compound	system	theory	electron affinity (EA) [eV]
HfTe	slab cut parallel to the (11-20) plane, around 7 Å in thickness	DFT (r2SCAN)	3.55